First-principles data

bond scission in Ta(CH3)3Cl2* yielding Ta(CH2)(CH3)2Cl2* + H* on Al-terminated Al3Ta(110) after adsorption of an additional 17.2 Al atoms nm⁻², 1.4 nm² cell | harmonic transition-state theory on r2SCAN+rVV10//rev-vdW-DF2 (remark: the same calculation in rev-vdW-DF2 missed its lab check on clean surfaces' barriers; the barrier may be too high, as the path starts above the reactants' lowest state; a lower path, on which other bonds change too, may exist; may be too fast, as any rise to the separated fragments isn't counted) | log10 of the forward rate constant in s⁻¹ at 200 °C: -2.4 | log10 of the forward rate constant in s⁻¹ at 300 °C: 0.1 | log10 of the forward rate constant in s⁻¹ at 400 °C: 1.8 | log10 γ at 300 °C, γ = reaction probability per gas-surface collision: -13.3
the reaction Mo(CH3C(CH2)(CH3)N)((CH3)3CN)* → Mo((CH3)3CN)* + CH3C(CH2)(CH3)N* on Si-terminated Mo5Si3(110) | harmonic transition-state theory on r2SCAN+rVV10//rev-vdW-DF2 (remark: the same calculation in rev-vdW-DF2 missed its lab check on barriers) | log10 of the forward rate constant in s⁻¹ at 200 °C: -0.5 | log10 of the forward rate constant in s⁻¹ at 300 °C: 1.9 | log10 of the forward rate constant in s⁻¹ at 400 °C: 3.6 | log10 k_b (s⁻¹ per site, unit coverages) at 300 °C: 5.9
reaction Hf(MeCp)N* + H* → HfN* + MeCpH* on Hf/N-terminated HfN(100), MeCpH: 1-methylcyclopentadiene | harmonic transition-state theory on r2SCAN+rVV10//rev-vdW-DF2 (remark: the same calculation in rev-vdW-DF2 missed its lab check on barriers; close to its periodic image, so may depend on the cell's size; the path's real top is probably higher; only an estimate, as no saddle converged) | log₁₀(k_1/s⁻¹), forward step, per site with θ = 1 for each adsorbed reactant, T = 200 °C: -11.1 | log₁₀(k_1/s⁻¹), forward step, per site with θ = 1 for each adsorbed reactant, T = 300 °C: -7.0 | log₁₀(k_1/s⁻¹), forward step, per site with θ = 1 for each adsorbed reactant, T = 400 °C: -4.1 | log10 k_b (s⁻¹ per site, unit coverages) at 300 °C: 6.2
reaction PtCl2(CO)2* → PtCl2(CO)* + CO* on Si-terminated PtSi(011) (axes b < a < c) precovered with 2.5 H per nm², 1.58 nm² cell | harmonic transition-state theory on r2SCAN+rVV10//rev-vdW-DF2 (remark: the same calculation in rev-vdW-DF2 missed its lab check on clean surfaces' barriers; a pose with a barely broken bond is lower; an adsorbed state may be short-lived; it may split as it lands; a lower path, on which other bonds change too, may exist; may be too fast, as any rise to the separated fragments isn't counted) | log10 of the forward rate constant in s⁻¹ at 200 °C: 9.8 | log10 of the forward rate constant in s⁻¹ at 300 °C: 10.5 | log10 of the forward rate constant in s⁻¹ at 400 °C: 11.0